| Compound | Symmetry | Functional | Remark | top zone-centre optical mode [1/cm] |
|---|---|---|---|---|
| HfCo2Ga5 | I4/mmm | PBEsol | without LO-TO splitting | 291 |
| BiCaCu | Pnma | PBEsol | without LO-TO splitting | 209 |